Computed values

Crystal & Case & Method & Density of states within about 0.4 eV of the Fermi energy [states/eV per atom] & Spin polarisation of the electronic states near the Fermi level [%] & Total magnetic moment per cell [μ_B] & Highest spin moment of any atom [μ_B] \\
\hline
GaCr2C MAX phase & As_Ga, 1 of 8 replaced & HSE12s & 0.306 & 1.60 & 39.92 & 2.629 \\